First-principles data

Formula & Space group & Case & Theory & Tensile surface stress τ averaged over in-plane directions [N/m] \\
\hline
Mo$_{3}$Al$_{8}$(31$\bar{2}$) surface & C2/m & Mo$_{3}$Al$_{8}$ termination above Mo$_{3}$Al$_{8}$ & DFT (r2SCAN) & 3.1 \\
LaPtSi$_{2}$(001) surface & Cmcm & LaPtSi$_{2}$ termination above LaPtSi$_{2}$ & DFT (r2SCAN) & 2.0 \\
C14H8AgN5 & No. 15 & (13-1)-oriented surface, terminated by NH over H, H, NH and 2 H & r2SCAN+rVV10 & 0.2 \\
silver indium selenide(0001) surface & R$\bar{3}$m & half a plane of In termination above Se & DFT (r2SCAN) & -3.0 \\
Sc$_{2}$Mg$_{2}$Ag(103) surface & I4/mmm & half a plane of Ag termination above Sc & DFT (r2SCAN) & 0.7 \\
La$_{6}$BiO$_{12}$(21$\bar{3}$1) surface & R$\bar{3}$ & O termination above O and 2 O & DFT (r2SCAN) & 1.0 \\
rock-salt lanthanum monotelluride(111) surface & - & half a plane of Te termination above La & r2SCAN+rVV10 & 0.7 \\
Tb$_{4}$Fe$_{3}$B$_{6}$(001) surface & C2/m & half a plane of Fe termination above 2 Tb & DFT (r2SCAN) & 0.6 \\
ordered CdSnSb$_{0.5}$P$_{1.5}$(100) surface & C2 & half a plane of P termination above Cd & r2SCAN+rVV10 & 0.9 \\
In$_{2}$GaAs$_{3}$(116) surface & I$\bar{4}$m2 & In$_{2}$GaAs$_{3}$ termination above In$_{2}$GaAs$_{3}$ & r2SCAN+rVV10 & 0.6 \\
BaLaO(101) surface & P4/nmm & La termination above O & r2SCAN+rVV10 & 0.2 \\
Mg8IrAu2 & C2/m & (100) surface, ending in MgAu over Mg & DFT (r2SCAN) & 0.0 \\